Computed values

With PET-OMAD-S (machine-learned potential), we obtain for 2H-ScCuO2 (P63/mmc) (+3.38% shear strain between [0001] and [11-20]) (remark: doubtful: differences from other cells or methods may come from unequal k-meshes, smearings or other settings) a directionally averaged lattice thermal conductivity κL at 300 K of 9.184 W/(m·K), a κph(300 K) perpendicular to the c axis of 9.957 W/(m·K), a c-axis phonon thermal conductivity κph at T = 300 K of 7.637 W/(m·K) and an isotopically pure lattice thermal conductivity κ_pure at 300 K, averaged over x, y and z of 9.256 W/(m·K).
Calculations on Mg2SeS (No. 115) (1/1 superlattice) with DFT (r2SCAN) yield a directionally averaged lattice thermal conductivity κL at 300 K of 20.93 W/(m·K), a κph(300 K) perpendicular to the c axis of 22.60 W/(m·K), a c-axis phonon thermal conductivity κph at T = 300 K of 17.60 W/(m·K) and an isotopically pure lattice thermal conductivity κ_pure at 300 K, averaged over x, y and z of 22.41 W/(m·K).